Computed values

Within HSE06, a neutral vacancy on the tellurium sublattice (site 6 of 6) in Zn$_{5}$Mg$_{2}$STe$_{6}$ (#160) (42-atom supercell, elemental reference states) (remark: doubtful: the cells may differ in a second way, such as a distortion that only some of them made, so their differences needn't come from the stated change) is found to have a formation enthalpy of 3.29 eV. A neutral aluminum-on-indium antisite defect in Al$_{3}$InP$_{2}$Sb$_{2}$ (#35) (32-atom supercell, elemental reference states) was studied in mBEEF (remark: doubtful: it includes the strain energy of another functional's geometry), where its formation enthalpy equals -0.56 eV. A neutral vacancy on the tungsten sublattice in WNbS$_{4}$ (#1) (36-atom supercell, elemental reference states) was studied in r2SCAN+D3(BJ), where its formation enthalpy equals 6.20 eV. Neutral hydrogen at an interstitial site in Mo$_{3}$K$_{2}$As$_{3}$ (#187) (32-atom supercell, elemental reference states) was studied in PBEsol, where its formation enthalpy equals -0.78 eV. A neutral Mg interstitial in MgCdS2 (P3m1) (32-atom cell, from the pure elements) was studied in HSE06, where its formation enthalpy equals 1.63 eV. A neutral vacancy on the phosphorus sublattice (site 4 of 4) in Al$_{5}$GaP$_{4}$As$_{2}$ (#156) (36-atom supercell, elemental reference states) was studied in r2SCAN+D4 (remark: doubtful: it includes the strain energy of another functional's geometry), where its formation enthalpy equals 4.76 eV. A neutral vacancy on the oxygen sublattice (6-fold site) in murdochite-type MnMg$_{6}$O$_{8}$ (30-atom supercell, elemental reference states) was studied in HSE06, where its formation enthalpy equals 7.02 eV. A neutral Si vacancy (site 6 of 9) in Sn5Ge2Si9 (P1) (32-atom cell, from the pure elements) was studied in PBEsol (remark: doubtful), where its formation enthalpy equals 1.41 eV. Within PBEsol, a neutral vacancy on the silicon sublattice (site 2 of 7) in Si$_{7}$C$_{4}$Ge$_{3}$ (#1) (28-atom supercell, elemental reference states) is found to have a formation enthalpy of 0.28 eV. Within r²SCAN, a neutral vacancy on the phosphorus sublattice (next to 3 Ag, 1 Cd and 3 La) in CdAgLaP$_{2}$ (#156) (45-atom supercell, elemental reference states) is found to have a formation enthalpy of 2.87 eV. A neutral Zn vacancy (site 3 of 3) in Hf4NbZn5 (P4/mmm) (40-atom cell, from the pure elements) was studied in PET-OMAD-S (machine-learned potential), where its formation enthalpy equals 1.72 eV. A neutral vacancy on the selenium sublattice (site 4 of 4) in a sheet of V$_{3}$WSe$_{8}$ (36-atom supercell, elemental reference states) was studied in MACE-MPA-0 (machine-learned potential), where its formation enthalpy equals 1.52 eV. Within rVV10, a neutral Sn interstitial in Sr2SnI6 (R-3m) (36-atom cell, from the pure elements) is found to have a formation enthalpy of 2.58 eV. Within PBEsol, a neutral Ge vacancy (site 8 of 8) in SnGe4 (Cm) (30-atom cell, Ge-rich) is found to have a formation enthalpy of 1.66 eV. Within r²SCAN, a neutral In-on-Sb antisite (next to 1 Al and 3 In) in In3Al3P4Sb2 (P1) (24-atom cell, from the pure elements) is found to have a formation enthalpy of 1.70 eV. Within AM05, a neutral Ru-on-Ni antisite in RuNi4Al5 (P4/m) (30-atom cell, from the pure elements) (remark: doubtful: it includes the strain energy of another functional's geometry) is found to have a formation enthalpy of 0.05 eV.